Calculated properties

Formula; Symmetry; System; Theory; Result
tetragonal CaHI (calcium hydride iodide); #129; p-type carriers; HSE06 + SOC; maximum PF/τ at 600 K with a Seebeck coefficient of at least 100 μV/K in magnitude 14 ×10¹⁰ W/(m K² s)
orthorhombic Rb2Zn3S4; #72; electron transport; r2SCAN + SOC; "maximum S²σ/τ at 300 K 2.1 ×10¹⁰ W/(m K² s); maximum S²σ/τ at 600 K 5.8 ×10¹⁰ W/(m K² s); maximum S²σ/τ at 900 K 11 ×10¹⁰ W/(m K² s)"
orthorhombic ordered Sr0.5Ca1.5Ge; #26; electron transport; HSE06 + SOC; "maximum PF/τ at 300 K with a Seebeck coefficient of at least 100 μV/K in magnitude 3.0 ×10¹⁰ W/(m K² s); maximum PF/τ at 600 K with a Seebeck coefficient of at least 100 μV/K in magnitude 20 ×10¹⁰ W/(m K² s)"
monoclinic Mg3In2F8; #12; electron transport; HSE06 + SOC; "maximum S²σ/τ at 300 K 13 ×10¹⁰ W/(m K² s); maximum S²σ/τ at 600 K 35 ×10¹⁰ W/(m K² s); maximum S²σ/τ at 900 K 55 ×10¹⁰ W/(m K² s)"